transition-state theory on optB88-vdW//r²SCAN+rVV10 predicts that the reaction O-H* + Ru(tmm)(CO)3 → O-Ru(CO)3(tmm·H)* (Ru(tmm)(CO)3 = tricarbonyl(trimethylenemethane)ruthenium) on aminated monoclinic HfO2(001) with 3.8 × 10¹⁴ cm⁻² bridging NH2 and 3.8 × 10¹⁴ cm⁻² bridging OH (A = 1.06 nm², P = 10 Pa) (remark: r2SCAN+rVV10 missed its lab check on sticking probabilities; a lower path may exist; a lower, reacted state exists; crowded by its periodic images; the slab has a lower form; with estimated vibrations) has a common logarithm of the forward reaction rate coefficient (per second, from the adsorbed state) at 250 °C of -9.5.